First-principles data

1. Cd3Ga3Bi3SeS2 (Cm): r2SCAN avg. NN distance at the Bi site (4 neighbors) 2.741 Å
2. Cd₃BiClI₂ (Pm): HSE06 avg. NN distance at the Bi site (4 neighbors) 2.805 Å
3. Be₂Ge₂P₃Bi (C2): HSE06 avg. NN distance at the Bi site (4 neighbors) 2.547 Å
4. Al4NPBi2 (Pm): r2SCAN avg. NN distance at the Bi site (4 neighbors) 2.753 Å
5. InGa₂P₂Bi (Cm): r2SCAN avg. NN distance at the Bi site (4 neighbors) 2.738 Å
6. Be₂Si₂Bi₃Sb (C2): r2SCAN avg. NN distance at the Bi site (4 neighbors) 2.607 Å
7. Ga₃AlBi₃As (Pm): r2SCAN avg. NN distance at the Bi site (4 neighbors) 2.724 Å